## bismuth niobium oxide (BiNbO4) in Cmc2_1, orthorhombic
r2SCAN+rVV10 results
magnetic moment per atom: 0.0 μ_B/atom

## quadruple perovskite YCu3Cr4O12
r2SCAN results
calculated Eg^dir: 0.42 eV

## strontium samarium iron oxide (SrSm3Fe4O11) in P1, triclinic
a learned potential, on a structure that the potential relaxed and DFT didn't results
volume after relaxation with a machine-learning interatomic potential instead of DFT: 12.16 Å³ per atom
MLFF formation energy E_form of the MLFF-optimised structure without DFT re-optimisation: -2.668 eV/atom
MLIP energy above competing phases (MLIP-relaxed structure, no DFT relaxation): 74 meV/atom

## BaCu2SiO4 in I4/mcm, tetragonal
r2SCAN results
atomic volume: 16 Å³ per atom

## manganese niobium sulfide (MnNb3S6) in P6_322, hexagonal
PBE results
highest magnetic moment on any atom: 3.78 Bohr magnetons
saturation magnetisation μ_0M_s: 0.27 T
abs((N_↑ − N_↓)/(N_↑ + N_↓)) at EF: 73 %
magnetic energy difference ΔE = E_other − EFM (lowest-energy other order): 7 meV per magnetic atom

## SnGe4Te5 in P1, triclinic
r2SCAN+rVV10 results
formation energy per atom: -0.1 eV/atom

## lanthanum yttrium manganese oxide (LaYMn2O6) in Pmc2_1, orthorhombic, double counting: following, kelvin: 600
PBEsol+DMFT at 600 K results
relative spectral weight of the magnetic ions at the poorer edge of that gap: 65 %

## magnesium boride (MgB7) in Cmmm, orthorhombic
PBE results
magnetic moment per atom: 0.0 μ_B/atom

## Ti3TaC3Cl2 in P3m1
r2SCAN+rVV10 results
magnetic moment per atom: 0.0 μ_B/atom

## cesium sodium manganese chloride (Cs2NaMnCl6) in P4/mmm, tetragonal
r2SCAN+U+rVV10 results
formation energy per atom: -1.9 eV/atom

## chalcopyrite-type ZnGeP2
HSEsol results
formation energy per atom: -0.3 eV/atom
measured: formation enthalpy -96.7 kJ/mol

## titanium fluoride (TiF4) in I4/mmm, tetragonal
r2SCAN+rVV10 results
theoretical density: 3.50 g/cc
crystal binding energy relative to isolated atoms: 5.30 eV/atom
measured: TiF4 (Pnma): density 2.798 g/cm³ (293.7 K), cohesive energy 5.06 eV per atom (heats of formation)

## CuV4S8 in F-43m
PBEsol results
atomic volume: 16 Å³ per atom

## sodium lutetium oxide (NaLuO2) in Fd-3m, cubic
r2SCAN+rVV10 results
calculated energy gap: 4.4 eV

## B2O3-I
r2SCAN+rVV10 results
theoretical density: 2.60 g/cc
crystal binding energy relative to isolated atoms: 6.81 eV/atom
measured: density 2.56 g/cm³ (B2O3-I (hexagonal)), cohesive energy 6.4718 eV per atom (hexagonal, 0 K)

## nickel cobalt iron oxide (NiCoFeO4) in Imma, orthorhombic
r2SCAN+U results
atomic volume: 10 Å³ per atom

## TiFe5 intermetallic in F-43m, cubic
PBE results
theoretical density: 7.27 g/cc
formation energy with respect to competing phases: 23 meV/atom
crystal binding energy relative to isolated atoms: 5.10 eV/atom
DOS(EF): 0.84 per eV per atom

## Ca2NiSbO6 in P-1, triclinic
PBEsol+U results
remark: without LO-TO splitting
ω_max(Γ): 654 cm⁻¹

## Na11Pt2Au7 in Cm
r2SCAN results
calculated energy gap: 0.0 eV

## rutile MnF2
r2SCAN+rVV10 results
theoretical density: 4.00 g/cc
formation energy with respect to competing phases: -159 meV/atom
crystal binding energy relative to isolated atoms: 4.65 eV/atom
measured: density 3.98 g/cm³ (given as specific gravity), cohesive energy 294 kcal/mol (total bonding energy per mole of formula units)

## Gd3Ag2In intermetallic in P-3m1, trigonal
r2SCAN results
highest magnetic moment on any atom: 7.37 Bohr magnetons
saturation magnetisation μ_0M_s: 1.75 T
abs((N_↑ − N_↓)/(N_↑ + N_↓)) at EF: 57 %
magnetic energy difference ΔE = E_other − EFM (lowest-energy other order): 5 meV per magnetic atom

## NH4SnI5 in P-42m, tetragonal
r2SCAN results
magnetic moment per atom: 0.0 μ_B/atom

## B2SO6 in P6/mcc, hexagonal
PBE0 results
calculated energy gap: 9.4 eV

## barium scandium osmium oxide (Ba2ScOsO6) in Cmcm, orthorhombic
r2SCAN results
magnetic moment per atom: 0.0 μ_B/atom